Simulation summary

HISS run on Si dangling bond (backed by two O and one Si) with Al in place of the Si near the interface of SiO2 on Si0.75Ge0.25(110) strained to Si, a-SiO₂ side of interface 1, d = 1.4 Å (remark: one site in one model; shallow levels aren't counted) finished: thermodynamically stable charge state for all Fermi levels in the Si₀.₇₅Ge₀.₂₅ gap = 0.00 e